First-principles data

DFT (PBEsol) gives a titanium-for-hafnium substitution (13-fold site) in tetragonal Hf4RhAu (#123) (1/16 substitution) an energy of substitution of 0.20 eV.

r2SCAN+rVV10 predicts that a zinc-for-palladium substitution (next to 2 In and 10 Pd) in rhombohedral Pd5In (#155) (1/20 substitution) has an energy of substitution of -0.84 eV.

HSE06 hybrid DFT gives an antimony-for-lead substitution (site 1 of 4) in trigonal Pb4Sn2Se5Te (#156) (1/12 substitution) (remark: doubtful: it includes the strain energy of another functional's geometry) an energy of substitution of 1.51 eV.

DFT-LDA predicts that a sulfur-for-phosphorus substitution (site 1 of 2) in trigonal Al3P2Sb (#156) (1/18 substitution) (remark: doubtful: it includes the strain energy of another functional's geometry) has an energy of substitution of -0.10 eV.

r2SCAN meta-GGA gives a chromium-for-cobalt substitution in tetragonal Ta2Co (#140) (1/8 substitution) an energy of substitution of 1.70 eV.

r2SCAN+rVV10 predicts that a manganese-for-cobalt substitution in monoclinic CoSi (#14) (1/16 substitution) (remark: doubtful: it includes the strain energy of another functional's geometry) has an energy of substitution of 0.68 eV.

r2SCAN meta-GGA gives a calcium-for-barium substitution in scheelite-type BaWO4 (1/4 substitution) an energy of substitution of 0.60 eV.

HSE06 hybrid DFT predicts that Ti substituting for Ta (site 1 of 4) in Ta8Nb2C5 (P-1) (1 in 16) has an energy of substitution of -0.17 eV.

PET-OMat-S (machine-learned potential) gives a cadmium-for-palladium substitution in tetragonal Zr2PdAu3 (#99) (1/4 substitution) an energy of substitution of 1.59 eV.

AM05 gives a tellurium-for-germanium substitution in cubic inverse perovskite Ca3GeO (1/8 substitution) (remark: doubtful: the k-mesh, or the interpolation on it, may be too coarse) an energy of substitution of -0.48 eV.

HSE06 hybrid DFT predicts that a zinc-for-zirconium substitution in monoclinic ZrS3 (#11) (1/8 substitution) (remark: doubtful: it includes the strain energy of another functional's geometry) has an energy of substitution of 5.93 eV.

DFT (PBEsol) gives a cobalt-for-platinum substitution in hexagonal PtAu3 (#187) (1/9 substitution) (remark: doubtful) an energy of substitution of 0.74 eV.